Relaxed structures from a DFT study of Sn on Ga's site next to a vacancy of N in GaN (P63mc)

They can include metastable forms and reference structures, such as a clean host or a free molecule. Learned potentials proposed many of the starting structures, and made any amorphous part.

A periodic cell (Ga149N149Sn), relaxed in r2SCAN:
299
Lattice="15.919 0 0 -7.9595 13.7863 0 0 0 15.5531" pbc="T T T"
Ga 9.55 1.835 0
Ga 12.735 1.836 0
Ga -1.593 4.596 0.005
Ga 1.591 4.599 -0.001
Ga 7.96 4.594 0.003
Ga 11.143 4.59 0.008
Ga -3.183 7.359 0.018
Ga 0 7.356 0.011
Ga 3.183 7.355 0.006
Ga 6.365 7.355 0.009
Ga 9.552 7.36 0.016
Ga -1.596 10.113 0.008
Ga 1.59 10.11 0.009
Ga 4.775 10.111 0.009
Ga 7.964 10.113 0.005
Ga 3.183 12.865 0.001
N -0.008 1.853 1.941
N 3.183 1.852 1.934
N 6.374 1.851 1.941
N -4.777 10.136 1.946
N -6.389 12.895 1.92
N -3.163 12.893 1.921
N 6.363 12.871 1.949
N 9.551 1.839 1.953
N 12.733 1.839 1.953
N -1.598 4.606 1.957
N 1.589 4.606 1.951
N 4.777 4.605 1.951
N 7.964 4.602 1.954
N 11.143 4.595 1.958
N -3.188 7.374 1.973
N -0.003 7.362 1.964
N 3.183 7.359 1.959
N 6.367 7.361 1.96
N 9.556 7.371 1.974
N -1.604 10.114 1.965
N 1.586 10.111 1.964
N 4.778 10.111 1.963
N 7.97 10.114 1.964
N 0.001 12.87 1.951
N 3.182 12.867 1.954
Ga -4.777 11.998 2.523
Ga 1.588 0.941 2.573
Ga 4.778 0.94 2.573
Ga 7.957 0.922 2.588
Ga 11.142 0.918 2.592
Ga 14.328 0.923 2.587
Ga -0.004 3.688 2.589
Ga 3.183 3.688 2.585
Ga 6.369 3.686 2.589
Ga 9.55 3.676 2.594
Ga 12.735 3.676 2.594
Ga -1.597 6.444 2.599
Ga 1.589 6.442 2.597
Ga 4.776 6.441 2.596
Ga 7.96 6.44 2.589
Ga 11.147 6.434 2.593
Ga -3.207 9.216 2.623
Ga -0.012 9.199 2.607
Ga 3.182 9.196 2.601
Ga 6.376 9.199 2.601
Ga 9.573 9.215 2.621
Ga -1.594 11.955 2.588
Ga 1.59 11.951 2.595
Ga 4.775 11.951 2.595
Ga 7.96 11.958 2.582
N -4.777 12.094 4.429
N 7.956 0.918 4.543
N 11.142 0.915 4.546
N 14.328 0.921 4.541
N 1.58 0.969 4.521
N 4.784 0.968 4.521
N -0.007 3.697 4.541
N 3.183 3.7 4.538
N 6.371 3.693 4.541
N 9.55 3.672 4.547
N 12.737 3.671 4.546
N 1.586 6.448 4.55
N 4.778 6.447 4.549
N 7.96 6.44 4.538
N 11.15 6.422 4.542
N -1.597 11.95 4.542
N 1.588 11.948 4.548
N 4.776 11.948 4.548
N 7.961 11.956 4.536
N -1.604 6.449 4.55
N -3.241 9.232 4.593
N -0.025 9.203 4.566
N 3.182 9.199 4.556
N 6.385 9.201 4.56
N 9.6 9.224 4.596
Ga -6.382 12.921 5.142
Ga -3.171 12.92 5.141
Ga 9.549 1.831 5.184
Ga 12.735 1.832 5.183
Ga -0.009 1.86 5.179
Ga 3.183 1.861 5.169
Ga 6.374 1.857 5.179
Ga -1.6 4.605 5.185
Ga 1.588 4.608 5.182
Ga 4.778 4.607 5.182
Ga 7.963 4.6 5.185
Ga 11.145 4.583 5.183
Ga 9.561 7.344 5.156
Ga -3.199 7.37 5.188
Ga -0.01 7.36 5.191
Ga 3.183 7.359 5.188
Ga 6.375 7.359 5.188
Ga -1.632 10.115 5.21
Ga 1.58 10.112 5.19
Ga 4.783 10.112 5.19
Ga 7.986 10.121 5.19
Ga -0.007 12.865 5.184
Ga 3.182 12.862 5.186
Ga 6.369 12.868 5.18
Ga -4.771 10.334 5.26
N -0.006 1.844 7.131
N 6.37 1.839 7.131
N 9.545 1.809 7.137
N 12.738 1.809 7.136
N 3.183 1.857 7.123
N 11.148 4.53 7.136
N -1.588 4.568 7.138
N 1.59 4.603 7.137
N 4.778 4.602 7.137
N 7.952 4.564 7.138
N 9.54 7.2 7.098
N -3.167 7.259 7.135
N -0.005 7.347 7.146
N 6.376 7.348 7.143
N 3.185 7.354 7.141
N 1.568 10.097 7.145
N 4.801 10.097 7.145
N -0.016 12.84 7.138
N 3.181 12.847 7.14
N 6.373 12.849 7.134
N -6.398 12.922 7.097
N -3.157 12.914 7.096
N -1.705 10.069 7.174
N 8.047 10.092 7.157
Ga -4.775 11.915 7.524
Ga 1.594 0.94 7.766
Ga 4.771 0.935 7.766
Ga 7.948 0.898 7.771
Ga 11.142 0.899 7.776
Ga 14.335 0.904 7.771
Ga 9.543 3.644 7.778
Ga 12.746 3.64 7.779
Ga 0.006 3.67 7.777
Ga 3.184 3.688 7.771
Ga 6.36 3.666 7.777
Ga 11.157 6.344 7.779
Ga -1.571 6.392 7.786
Ga 1.593 6.438 7.781
Ga 4.776 6.438 7.78
Ga 7.939 6.391 7.786
Ga -0.039 9.182 7.786
Ga 3.184 9.19 7.778
Ga 6.41 9.181 7.788
Sn 9.911 9.16 7.79
Ga -1.625 11.931 7.771
Ga 1.583 11.938 7.779
Ga 4.78 11.938 7.779
Ga 7.98 11.953 7.767
Ga -3.254 9.044 7.884
N -4.775 11.886 9.602
N 1.598 0.908 9.718
N 4.769 0.908 9.717
N 7.955 0.908 9.725
N 11.143 0.908 9.73
N 14.33 0.91 9.725
N 0.005 3.666 9.731
N 3.184 3.675 9.725
N 6.362 3.665 9.731
N 9.548 3.661 9.732
N 12.738 3.661 9.734
N -1.588 6.414 9.741
N 1.592 6.431 9.734
N 4.777 6.431 9.734
N 7.957 6.417 9.739
N 11.142 6.411 9.739
N 0.002 9.182 9.736
N 3.184 9.187 9.731
N 6.369 9.183 9.737
N -1.594 11.934 9.724
N 1.59 11.94 9.732
N 4.777 11.941 9.732
N 7.96 11.937 9.721
N -3.157 9.159 9.819
N 9.532 9.169 9.877
Ga -6.343 12.839 10.316
Ga -3.207 12.84 10.316
Ga 0.005 1.825 10.363
Ga 3.184 1.834 10.358
Ga 6.362 1.824 10.363
Ga 9.548 1.823 10.368
Ga 12.737 1.823 10.369
Ga -1.587 4.577 10.377
Ga 1.593 4.591 10.369
Ga 4.775 4.591 10.369
Ga 7.955 4.577 10.375
Ga 11.143 4.571 10.378
Ga -3.181 7.312 10.409
Ga -0.001 7.344 10.379
Ga 3.184 7.349 10.373
Ga 6.369 7.346 10.379
Ga 9.547 7.309 10.416
Ga -4.756 10.107 10.414
Ga -1.575 10.105 10.391
Ga 1.593 10.103 10.371
Ga 4.775 10.103 10.371
Ga 7.939 10.112 10.398
Ga -0.006 12.859 10.364
Ga 3.183 12.857 10.37
Ga 6.372 12.861 10.365
N -0.001 1.833 12.315
N 3.184 1.839 12.309
N 6.368 1.833 12.314
N 9.551 1.83 12.321
N 12.735 1.83 12.322
N -1.592 4.588 12.329
N 1.591 4.595 12.322
N 4.776 4.595 12.321
N 7.959 4.588 12.328
N 11.143 4.585 12.331
N -0.002 7.349 12.332
N 6.37 7.35 12.332
N 3.184 7.351 12.326
N -1.585 10.106 12.339
N 1.592 10.104 12.325
N 4.775 10.105 12.325
N 7.95 10.11 12.345
N -6.359 12.857 12.287
N -3.192 12.858 12.286
N -0.001 12.862 12.318
N 3.183 12.86 12.323
N 6.368 12.863 12.318
N -3.186 7.335 12.352
N 9.553 7.333 12.358
N -4.768 10.111 12.352
Ga 1.594 0.912 12.936
Ga 4.773 0.912 12.937
Ga 7.958 0.913 12.957
Ga 11.143 0.912 12.961
Ga 14.328 0.914 12.957
Ga 0.002 3.67 12.96
Ga 3.184 3.675 12.956
Ga 6.364 3.67 12.959
Ga 9.55 3.666 12.965
Ga 12.736 3.667 12.966
Ga -1.588 6.424 12.978
Ga 1.592 6.432 12.966
Ga 4.775 6.432 12.965
Ga 7.955 6.424 12.981
Ga 11.144 6.417 12.991
Ga -3.176 9.183 12.973
Ga 0.004 9.188 12.974
Ga 3.183 9.189 12.967
Ga 6.363 9.188 12.976
Ga 9.548 9.186 12.965
Ga -1.597 11.948 12.951
Ga 1.59 11.943 12.962
Ga 4.777 11.944 12.961
Ga -4.775 11.952 12.963
Ga 7.964 11.95 12.954
N 1.59 0.927 14.89
N 4.777 0.926 14.89
N 7.959 0.918 14.91
N 11.143 0.917 14.914
N 14.326 0.919 14.91
N -0.001 3.681 14.912
N 3.183 3.683 14.908
N 6.367 3.68 14.911
N 9.551 3.674 14.917
N 12.735 3.675 14.918
N -1.593 6.436 14.929
N 1.591 6.438 14.919
N 4.775 6.437 14.918
N 7.959 6.435 14.931
N 11.144 6.432 14.94
N -3.184 9.191 14.923
N -0.002 9.192 14.926
N 3.183 9.193 14.921
N 6.368 9.193 14.927
N 9.552 9.192 14.919
N -1.591 11.948 14.905
N 1.591 11.946 14.916
N 4.775 11.947 14.915
N 7.958 11.949 14.907
N -4.776 11.958 14.912
Ga -0.001 1.842 15.543
Ga 3.183 1.842 15.534
Ga 6.368 1.841 15.542
Ga -4.776 10.115 15.549
Ga -6.376 12.88 15.532
Ga -3.175 12.879 15.533
Ga 6.367 12.868 15.55
Ga 4.776 4.598 15.551
Ga -0.001 12.867 15.55
